When an ordered monolayer of the carboxylic acid C13H10O2 (R-COOH → RCOO* + H*, R = biphenyl-4-yl, H* on a surface anion) on pristine (110) surface of rutile SnO$_2$ (4.66 × 10¹⁴ molecules/cm², 2 per cell) is calculated with BEEF-vdW on rev-vdW-DF2 geometries (remark: this kind of calculation missed its lab check; sensitive to the slab's thickness; such changes were mostly too negative; not every molecule is bonded to the surface; protons moved, so the layer isn't quite the equation's product), the work function change upon coating (vacuum level shift, no band bending) is -2.78 eV. When an ordered monolayer of the carboxylic acid C12H24O2 (R-COOH → RCOO* + ½ H2, R = undecyl) on bare Ta(110) (4.35 molecules per nm², 1 per cell) is calculated with BEEF-vdW on rev-vdW-DF2 geometries (remark: this kind of calculation missed its lab check; such changes were mostly too negative; a carboxylate has bent over, and binds through its carbon too), the ΔΦ is -1.43 eV. We ran BEEF-vdW on rev-vdW-DF2 geometries on an ordered monolayer of the amine C8H19N (R-NH2 → RNH2*, R = octyl) on bare Pt(111) (5 molecules per nm², 1 per cell) (remark: this kind of calculation missed its lab check; such changes were mostly too negative) and found that its ΔΦ is -3.64 eV. When an ordered monolayer of the phosphonic acid C4H11O3P (R-PO(OH)2 → RPO3* + H2, R = butyl) on pristine (111) facet of Al (3.63 × 10¹⁴ molecules/cm², 1 per cell) is calculated with BEEF-vdW on rev-vdW-DF2 geometries (remark: this kind of calculation missed its lab check; such changes were mostly too negative; a thicker slab binds a little more weakly), the ΔΦ is -1.01 eV. We ran rev-vdW-DF2 on an ordered monolayer of the carboxylic acid C7H5F9O2 (R-COOH → RCOO* + ½ H2, R = 1H,1H,2H,2H-perfluorohexyl) on pristine (110) facet of Mo (2.38 × 10¹⁴ molecules/cm², 1 per cell) (remark: this kind of calculation missed its lab check; such changes were mostly too negative; a carboxylate has bent over, and binds through its carbon too) and found that its ΔΦ is 0.43 eV. We ran r2SCAN+rVV10 on rev-vdW-DF2 geometries on an ordered monolayer of the carboxylic acid C13H26O2 (R-COOH → RCOO* + ½ H2, R = dodecyl) on bare WC(0001), ending in W (3.9 × 10¹⁴ molecules/cm², 2 per cell) (remark: this kind of calculation missed its lab check; such changes were mostly too negative; a carboxylate has bent over, and binds through its carbon too) and found that its ΔΦ is -1.54 eV. When an ordered monolayer of the thiol C11H24OS (R-SH → RS* + H*, R = 11-hydroxyundecyl, H* on a surface anion) on clean (10-10) facet of AlN (2.59 × 10¹⁴ molecules/cm², 2 per cell) is calculated with optB88-vdW on rev-vdW-DF2 geometries (remark: this kind of calculation missed its lab check; such changes were mostly too negative), the work function change upon coating (vacuum level shift, no band bending) is -0.97 eV. When an ordered monolayer of the thiol C10H5F17S (R-SH → RS* + ½ H2, R = 1H,1H,2H,2H-perfluorodecyl) on bare ZrN(100) (3.18 molecules per nm², 2 per cell) is calculated with BEEF-vdW on rev-vdW-DF2 geometries (remark: this kind of calculation missed its lab check; such changes were mostly too negative), the ΔΦ is 2.16 eV. When an ordered monolayer of the sulfonic acid C10H5F17O3S (R-SO3H → RSO3* + H*, R = 1H,1H,2H,2H-perfluorodecyl, H* on a surface anion) on bare monoclinic HfO$_2$(001) substrate (3.79 × 10¹⁴ molecules/cm², 1 per cell) is calculated with rev-vdW-DF2 (remark: this kind of calculation missed its lab check; such changes were mostly too negative; the surface may rebuild to a lower form), the work function change upon coating (vacuum level shift, no band bending) is 0.26 eV. We ran rev-vdW-DF2 on an ordered monolayer of the alkyne C10H18 (C-H* + R-C≡CH → C-CH=CHR*, R = octyl) on diamond(111), with one H on each top C atom (3.65 molecules per nm², 1 per cell) (remark: this kind of calculation missed its lab check; such changes were mostly too negative) and found that its work function change upon coating (vacuum level shift, no band bending) is -0.44 eV. When an ordered monolayer of the phosphonic acid C12H27O3P (R-PO(OH)2 → RPO3* + H2, R = dodecyl) on pristine (111) facet of Cu (5.21 × 10¹⁴ molecules/cm², 2 per cell) is calculated with BEEF-vdW on rev-vdW-DF2 geometries (remark: this kind of calculation missed its lab check; such changes were mostly too negative; the molecules pull a cation off the surface, and may etch it), the ΔΦ is -0.34 eV. We ran r2SCAN+rVV10 on rev-vdW-DF2 geometries on an ordered monolayer of the amine C4H11N (R-NH2 → RNH2*, R = butyl) on pristine (0001) facet of Ti (5.39 × 10¹⁴ molecules/cm², 2 per cell) (remark: this kind of calculation missed its lab check; r2SCAN+rVV10's magnetism here may be an artefact; such changes were mostly too negative; without spin, though the layer may be magnetic; its size may be too small, as electrons may leak into the layer) and found that its ΔΦ is -3.15 eV. When an ordered monolayer of the sulfonic acid C8H18O3S (R-SO3H → RSO3* + ½ H2, R = octyl) on pristine (111) facet of Au (3.43 × 10¹⁴ molecules/cm², 1 per cell) is calculated with rev-vdW-DF2 (remark: this kind of calculation missed its lab check; such changes were mostly too negative; without the herringbone reconstruction), the ΔΦ is 0.64 eV. When an ordered monolayer of the thiol C11H25NS (R-SH → RS* + H*, R = 11-aminoundecyl, H* on a surface anion) on bare monoclinic WO$_3$(001) substrate (1.84 × 10¹⁴ molecules/cm², 1 per cell) is calculated with r2SCAN+rVV10 on rev-vdW-DF2 geometries (remark: this kind of calculation missed its lab check; such changes were mostly too negative; protons moved, so the layer isn't quite the equation's product), the work function change upon coating (vacuum level shift, no band bending) is -1.63 eV. We ran r2SCAN+rVV10 on rev-vdW-DF2 geometries on an ordered monolayer of the phosphonic acid C12H27O3P (R-PO(OH)2 → RPO3H* + H*, R = dodecyl, H* on a surface anion) on bare monoclinic ZrO$_2$(001) substrate (2.48 × 10¹⁴ molecules/cm², 2 per cell) (remark: this kind of calculation missed its lab check; such changes were mostly too negative; the surface may rebuild to a lower form; protons moved, so the layer isn't quite the equation's product; includes a rearrangement of the surface) and found that its work function change upon coating (vacuum level shift, no band bending) is -1.73 eV. We ran rev-vdW-DF2 on an ordered monolayer of the phosphonic acid C6H7O3P (R-PO(OH)2 → RPO3H* + ½ H2, R = phenyl) on pristine (111) facet of Ir (3.93 × 10¹⁴ molecules/cm², 2 per cell) (remark: this kind of calculation missed its lab check; such changes were mostly too negative) and found that its ΔΦ is -2.17 eV. We ran optB88-vdW on rev-vdW-DF2 geometries on an ordered monolayer of the thiol C11H24OS (R-SH → RS* + ½ H2, R = 11-hydroxyundecyl) on clean (110) facet of RuAl (3.99 × 10¹⁴ molecules/cm², 1 per cell) (remark: this kind of calculation missed its lab check; r2SCAN+rVV10's magnetism here may be an artefact; such changes were mostly too negative; noisy by about 0.05 eV) and found that its ΔΦ is -1.14 eV. When an ordered monolayer of the amine C18H39N (R-NH2 → RNH2*, R = octadecyl) on clean (100) facet of MgO (4.55 × 10¹⁴ molecules/cm², 2 per cell) is calculated with BEEF-vdW on rev-vdW-DF2 geometries (remark: this kind of calculation missed its lab check; such changes were mostly too negative), the work function change upon coating (vacuum level shift, no band bending) is -1.50 eV. When an ordered monolayer of the thiol C6H6S (R-SH → RS* + ½ H2, R = phenyl) on bare θ-TaN(0001), Ta termination (3.36 × 10¹⁴ molecules/cm², 1 per cell) is calculated with r2SCAN+rVV10 on rev-vdW-DF2 geometries (remark: this kind of calculation missed its lab check; such changes were mostly too negative; a ring has leant over, and binds through its carbons), the ΔΦ is -2.02 eV. We ran BEEF-vdW on rev-vdW-DF2 geometries on an ordered monolayer of the sulfonic acid C8H18O3S (R-SO3H → RSO3* + ½ H2, R = octyl) on clean (100) facet of TiN (3.2 × 10¹⁴ molecules/cm², 2 per cell) (remark: this kind of calculation missed its lab check; such changes were mostly too negative) and found that its ΔΦ is 0.54 eV. When an ordered monolayer of the carboxylic acid C7HF5O2 (R-COOH → RCOO* + ½ H2, R = pentafluorophenyl) on clean (110) facet of NiAl (3.46 × 10¹⁴ molecules/cm², 2 per cell) is calculated with BEEF-vdW on rev-vdW-DF2 geometries (remark: this kind of calculation missed its lab check; such changes were mostly too negative), the ΔΦ is -0.19 eV. We ran BEEF-vdW on rev-vdW-DF2 geometries on an ordered monolayer of the carboxylic acid C3H6O2 (R-COOH → RCOO* + H*, R = ethyl, H* on a surface anion) on bare rutile TiO2(110) (5.23 molecules per nm², 2 per cell) (remark: this kind of calculation missed its lab check; sensitive to the slab's thickness; such changes were mostly too negative; not every molecule is bonded to the surface; protons moved, so the layer isn't quite the equation's product) and found that its work function change upon coating (vacuum level shift, no band bending) is -2.09 eV. When an ordered monolayer of the carboxylic acid C13H26O2 (R-COOH → RCOO* + ½ H2, R = dodecyl) on bare TiC(100) (4.29 molecules per nm², 2 per cell) is calculated with optB88-vdW on rev-vdW-DF2 geometries (remark: this kind of calculation missed its lab check; such changes were mostly too negative; noisy by about 0.05 eV), the ΔΦ is -0.47 eV. When an ordered monolayer of the carboxylic acid C13H10O2 (R-COOH → RCOO* + ½ H2, R = biphenyl-4-yl) on pristine (0001) facet of Co (4.76 × 10¹⁴ molecules/cm², 2 per cell) is calculated with BEEF-vdW on rev-vdW-DF2 geometries (remark: this kind of calculation missed its lab check; such changes were mostly too negative), the ΔΦ is -1.66 eV. When an ordered monolayer of the alcohol C18H38O (R-OH → RO* + H*, R = octadecyl, H* on a surface anion) on pristine (110) surface of rutile GeO$_2$ (4.2 × 10¹⁴ molecules/cm², 3 per cell) is calculated with BEEF-vdW on rev-vdW-DF2 geometries (remark: this kind of calculation missed its lab check; sensitive to the slab's thickness; such changes were mostly too negative; protons moved, so the layer isn't quite the equation's product), the work function change upon coating (vacuum level shift, no band bending) is -2.19 eV. When an ordered monolayer of the carboxylic acid C13H26O2 (R-COOH → RCOO* + H*, R = dodecyl, H* on a surface anion) on clean (110) facet of RuO$_2$ (2.55 × 10¹⁴ molecules/cm², 1 per cell) is calculated with rev-vdW-DF2 (remark: this kind of calculation missed its lab check; r2SCAN+rVV10's magnetism here may be an artefact; such changes were mostly too negative; without spin, though the layer may be magnetic), the ΔΦ is -0.96 eV. When an ordered monolayer of the thiol C11H24OS (R-SH → RS* + H*, R = 11-hydroxyundecyl, H* on a surface anion) on clean (10-10) facet of GaN (2.43 × 10¹⁴ molecules/cm², 2 per cell) is calculated with rev-vdW-DF2 (remark: this kind of calculation missed its lab check; such changes were mostly too negative), the work function change upon coating (vacuum level shift, no band bending) is -0.16 eV. When an ordered monolayer of the phosphonic acid C10H6F17O3P (R-PO(OH)2 → RPO3H* + H*, R = 1H,1H,2H,2H-perfluorodecyl, H* on a surface anion) on clean wurtzite ZnO(10-10) (2.98 × 10¹⁴ molecules/cm², 1 per cell) is calculated with rev-vdW-DF2 (remark: this kind of calculation missed its lab check; such changes were mostly too negative), the work function change upon coating (vacuum level shift, no band bending) is 1.15 eV. We ran optB88-vdW on rev-vdW-DF2 geometries on an ordered monolayer of the amine C6H7N (R-NH2 → RNH2*, R = phenyl) on pristine (111) facet of Rh (4.6 × 10¹⁴ molecules/cm², 2 per cell) (remark: this kind of calculation missed its lab check; such changes were mostly too negative; noisy by about 0.05 eV; not every molecule is bonded to the surface) and found that its ΔΦ is -1.86 eV. We ran optB88-vdW on rev-vdW-DF2 geometries on an ordered monolayer of the thiol C8H18S (R-SH → RS* + H*, R = octyl, H* on a surface anion) on bare hexagonal La2O3(0001) (3.74 molecules per nm², 2 per cell) (remark: this kind of calculation missed its lab check; such changes were mostly too negative; includes a rearrangement of the surface) and found that its work function change upon coating (vacuum level shift, no band bending) is -0.41 eV. We ran optB88-vdW on rev-vdW-DF2 geometries on an ordered monolayer of the carboxylic acid C9H18O2 (R-COOH → RCOO* + ½ H2, R = octyl) on pristine (0001) facet of Re (5.08 × 10¹⁴ molecules/cm², 1 per cell) (remark: this kind of calculation missed its lab check; such changes were mostly too negative; noisy by about 0.05 eV) and found that its ΔΦ is -1.77 eV. When an ordered monolayer of the thiol C12H26S (R-SH → RS* + ½ H2, R = dodecyl) on pristine (111) facet of Pd (5.09 × 10¹⁴ molecules/cm², 1 per cell) is calculated with optB88-vdW on rev-vdW-DF2 geometries (remark: this kind of calculation missed its lab check; r2SCAN+rVV10's magnetism here may be an artefact; such changes were mostly too negative; noisy by about 0.05 eV), the ΔΦ is -1.92 eV.